Simulation summary

Be2Si2AsP3 (space group Pm)
functional: rVV10
remark: doubtful: it includes the strain energy of another functional's geometry
energy of mixing from BeSiP2 and BeSiAs2 in the R3m structure: 18.59 meV/atom